compound	space group	theory	result
Co5GaS8	#216	r²SCAN	mean Bader charge (Co) 0.80 e; mean Bader charge (Ga) 1.25 e; mean Bader charge (S) -0.66 e
C8H20Cu4N2O18P4	#2	r2SCAN+rVV10	mean Bader charge (N) -1.29 e; mean Bader charge (H) 0.36 e; mean Bader charge (Cu) 1.28 e; mean Bader charge (C) 0.10 e; mean Bader charge (P) 3.64 e; mean Bader charge (O) -1.39 e
MnPd12Bi3	#123	r²SCAN	mean Bader charge (Mn) 0.95 e; mean Bader charge (Pd) -0.25 e; mean Bader charge (Bi) 0.69 e
La3Pd4Sb4	#71	r²SCAN	mean Bader charge (La) 1.60 e; mean Bader charge (Pd) -0.75 e; mean Bader charge (Sb) -0.45 e
Sr5CaSb4	#12	r2SCAN+rVV10	mean Bader charge (Sr) 1.37 e; mean Bader charge (Ca) 1.40 e; mean Bader charge (Sb) -2.06 e
VRuRh	#156	r²SCAN	mean Bader charge (V) 1.21 e; mean Bader charge (Ru) -0.53 e; mean Bader charge (Rh) -0.68 e
MgZnSe2	I-42d	r2SCAN+rVV10	mean Bader charge (Mg) 1.65 e; mean Bader charge (Zn) 0.84 e; mean Bader charge (Se) -1.24 e
V2Fe3Ge	#194	r²SCAN	mean Bader charge (V) 0.90 e; mean Bader charge (Fe) -0.32 e; mean Bader charge (Ge) -0.82 e
C16H4AgCl4N8	I41/a	r2SCAN+rVV10	mean Bader charge (Ag) 0.84 e; mean Bader charge (C) 0.62 e; mean Bader charge (N) -1.34 e; mean Bader charge (H) 0.14 e; mean Bader charge (Cl) -0.15 e
Ag3Bi3SnSe8	R-3m	r2SCAN+rVV10	mean Bader charge (Ag) 0.41 e; mean Bader charge (Bi) 1.10 e; mean Bader charge (Sn) 1.35 e; mean Bader charge (Se) -0.73 e
Fe2AuO	#46	r²SCAN	mean Bader charge (Fe) 1.02 e; mean Bader charge (Au) -0.75 e; mean Bader charge (O) -1.29 e
Ti4CuGa	#65	r²SCAN	mean Bader charge (Cu) -1.12 e; mean Bader charge (Ga) -1.32 e
MnPt2Zn	#139	r²SCAN	mean Bader charge (Mn) 1.03 e; mean Bader charge (Pt) -0.81 e; mean Bader charge (Zn) 0.59 e
ZrPd3In2	P4/mmm	r²SCAN	mean Bader charge (Zr) 1.73 e; mean Bader charge (Pd) -0.88 e; mean Bader charge (In) 0.46 e
Ti2Ga3Al4	C2/m	r²SCAN	mean Bader charge (Ti) 1.04 e; mean Bader charge (Ga) -0.81 e; mean Bader charge (Al) 0.09 e
Sr3Pt2Ge4	#12	r²SCAN	mean Bader charge (Sr) 1.43 e; mean Bader charge (Pt) -1.32 e; mean Bader charge (Ge) -0.41 e
MgInGa	#38	r²SCAN	mean Bader charge (Mg) 1.49 e; mean Bader charge (In) -0.69 e; mean Bader charge (Ga) -0.81 e
Sr7CaMn4Fe4O24	#160	r2SCAN+U	mean Bader charge (Sr) 1.63 e; mean Bader charge (Ca) 1.65 e; mean Bader charge (Mn) 2.00 e; mean Bader charge (Fe) 1.97 e; mean Bader charge (O) -1.20 e
Nd5Sb3	#193	r2SCAN+rVV10	mean Bader charge (Nd) 1.09 e; mean Bader charge (Sb) -1.79 e
Ni2Zn	#62	r²SCAN	mean Bader charge (Ni) -0.14 e; mean Bader charge (Zn) 0.27 e
K2HI2O6Cl	#29	r²SCAN	mean Bader charge (K) 0.88 e; mean Bader charge (H) 0.65 e; mean Bader charge (I) 2.64 e; mean Bader charge (Cl) -0.74 e; mean Bader charge (O) -1.16 e
GaSbTe2	#166	r2SCAN+rVV10	mean Bader charge (Ga) 0.42 e; mean Bader charge (Sb) 0.54 e; mean Bader charge (Te) -0.48 e
Pt2HfGa	#194	r²SCAN	mean Bader charge (Pt) -1.30 e; mean Bader charge (Hf) 1.97 e; mean Bader charge (Ga) 0.63 e
full-Heusler Fe2VSi	-	r²SCAN	mean Bader charge (Fe) -0.38 e; mean Bader charge (V) 1.01 e; mean Bader charge (Si) -0.26 e
LiCd4F10	#12	r²SCAN	mean Bader charge (Li) 0.93 e; mean Bader charge (Cd) 1.54 e; mean Bader charge (F) -0.71 e
NiCo2O6	C2/m	r2SCAN+U+rVV10	mean Bader charge (Ni) 1.55 e; mean Bader charge (Co) 1.69 e; mean Bader charge (O) -0.82 e
Y4SiPS2	#10	r²SCAN	mean Bader charge (Y) 1.79 e; mean Bader charge (Si) -2.09 e; mean Bader charge (P) -1.97 e; mean Bader charge (S) -1.55 e
C3N	Cmmm	r2SCAN+rVV10	mean Bader charge (C) 0.00 e; mean Bader charge (N) -0.01 e
AgPaI6	#12	r2SCAN+rVV10	mean Bader charge (Ag) 0.41 e; mean Bader charge (Pa) 2.13 e; mean Bader charge (I) -0.42 e
MnNiCu2	I-4m2	r²SCAN	mean Bader charge (Mn) 0.67 e; mean Bader charge (Ni) -0.29 e; mean Bader charge (Cu) -0.19 e
C17H10F5FeNO	#4	r2SCAN+rVV10	mean Bader charge (N) -1.30 e; mean Bader charge (H) 0.14 e; mean Bader charge (Fe) 0.83 e; mean Bader charge (C) 0.21 e; mean Bader charge (O) -1.21 e; mean Bader charge (F) -0.67 e
NaYIn2Br6	#146	r2SCAN+rVV10	mean Bader charge (Na) 0.87 e; mean Bader charge (Y) 2.09 e; mean Bader charge (In) 0.76 e; mean Bader charge (Br) -0.75 e